crystal  system  functional  remark  E_ads for reactive adsorption from the gas phase (negative if exothermic) [eV]
GeCl₄/anatase-TiO₂(101), clean surface  coverage 0.86 per nm², reacted: split into GeCl3 (on O and Ti) and Cl (on Ti), 1 Ge-Cl bond opened  rev-vdW-DF2//r2SCAN+rVV10  not checked against measurements; other products may be lower  -0.93
InMe3 adsorbed on bare β-Si3N4(0001)  coverage 0.67 per nm², reacted: split into In (on N) and 3 × CH3 (on Si), 3 In-C bonds opened  RPBE-D3//r2SCAN+rVV10  not checked against measurements; the surface is metastable, as it has a lower form; other products may be lower  -6.14
HCl/Si₀.₅Ge₀.₅(100)-p(2×2), bare surface, buckled dimers  coverage 0.82 per nm², reacted: split into Cl (on Si) and H (on Ge), 1 Cl-H bond opened  HSE06-D3//r2SCAN+rVV10  the same calculation in r2SCAN+rVV10 missed its lab check; one random arrangement of the alloy; other products may be lower  -2.39
Sn(NMe2)4 adsorbed on bare C54-TiSi2(001)  coverage 0.64 per nm², reacted: split into SnC2H6N (on Si and Ti), 2 × C2H6N (on Ti) and C2H6N (on Si), 3 Sn-N bonds opened  rev-vdW-DF2  not checked against measurements; the thin slab distorts; the surface is metastable, as it has a lower form; other products may be lower  -4.88
SiH₄ adsorbed on bare rutile-phase SnO₂(110)  coverage 0.78 per nm², reacted: split into SiH3 (on O) and H (on O), 1 Si-H bond opened  RPBE-D3//r2SCAN+rVV10  not checked against measurements; electrons probably enter the slab's conduction band, so it's sensitive to the cell and method; depends on the slab's thickness; other products may be lower  -2.91
SiCl2 adsorbed on Si(100)-(2×1), with one Cl on each dimer atom  coverage 0.85 per nm², reacted: SiCl3 (with Cl from the surface, on Si)  RPBE-D3//r2SCAN+rVV10  not checked against measurements; other products may be lower  -1.15
GeH₄/Mo(110), clean surface  coverage 0.89 per nm², reacted: split into GeH (on Mo) and 3 × H (on Mo), 3 Ge-H bonds opened  r2SCAN+rVV10  this method missed its lab check  -4.53
atomic F adsorbed on GaN(0001), with H on three in four of the top Ga atoms  coverage 0.95 per nm², reacted: on 1 Ga, H2 came loose from the slab, and in the surface 2 Ga-H bonds opened and 1 H-H bond formed  HSE06-D3//r2SCAN+rVV10  not checked against measurements; the slab has an unscreened polarization field; other products may be lower  -3.23
CF₂/monoclinic ZrO₂(1̄11) adsorption system, bare surface  coverage 0.75 per nm², reacted: split into CF (on O and Zr) and F (on Zr), 1 C-F bond opened  r2SCAN+rVV10  not checked against measurements; other products may be lower  -3.34
SF₆ adsorbate on a clean TiN(100) substrate  coverage 0.86 per nm², reacted: split into SF2 (unbound) and 4 × F (on Ti), 4 S-F bonds opened  vdW-DF2  the same calculation in r2SCAN+rVV10 missed its lab check  -10.02
CF3COOH adsorbed on Ir(111), with a quarter layer of O in fcc hollows (2×2)  coverage 0.98 per nm², reacted: split into C2O2F3 (on Ir) and H (on O), 1 O-H bond opened  vdW-DF2  not checked against measurements; other products may be lower  -0.77
H₂S adsorbed on bare C(100)-(2×1), symmetric-dimer reconstruction  coverage 0.99 per nm², reacted: split into SH (on C) and H (on C), 1 S-H bond opened  RPBE-D3//r2SCAN+rVV10  the same calculation in r2SCAN+rVV10 missed its lab check; other products may be lower  -2.57
Br₂/Rh(111), clean surface  coverage 1.01 per nm², reacted: split into 2 × Br (on Rh), 1 Br-Br bond opened  r2SCAN+rVV10  this method missed its lab check  -4.83
MoO₂Cl₂ on hydroxylated bixbyite Y₂O₃(111) with 3.1 bridging OH per nm²  coverage 0.52 per nm², reacted: split into MoO2Cl (on O and Y) and Cl (on Y), 1 Mo-Cl bond opened  rev-vdW-DF2//r2SCAN+rVV10  not checked against measurements; other products may be lower  -2.82
BCl₃ adsorbed on amorphous Al₂O₃ (F: 7.2 nm⁻²)  coverage 0.90 per nm², reacted: split into BCl2 (on O) and Cl (on Al), 1 B-Cl bond opened  ωB97M-V//r2SCAN+rVV10  not checked against measurements; one small patch, and a learned potential made the glass; the surface is metastable, as it has a lower form; other products may be lower  -2.12
Ti(NEtMe)4 adsorbed on α-cristobalite SiO2(101) with 4.9 single silanols per nm²  coverage 0.61 per nm², reacted: TiC12H33N4 (with H from the surface, on O)  rev-vdW-DF2//r2SCAN+rVV10  the same calculation in r2SCAN+rVV10 missed its lab check; other products may be lower  -1.72